## HfSn2S4Se2 [Cm], +2.4% biaxial strain in the (001) plane
r2SCAN+D3(BJ) results
remark: without LO-TO splitting
highest-frequency Γ mode without LO–TO splitting: 314 cm^-1

## ZrTiSe2Te2 [P3m1], +0.5% uniaxial strain along [11-20]
rVV10 results
V/N: 27.2 Å³ per atom

## Si2CN4 [Aea2, no. 41], +1% biaxial strain in the (001) plane, other dimensions held
DFT (PBEsol) results
remark: without LO-TO splitting
highest-frequency Γ mode without LO–TO splitting: 2269 cm^-1

## AlRu3Ti4 [Pmmm, no. 47]
DFT (PBEsol) results
ΘD (elastic): 467.8 K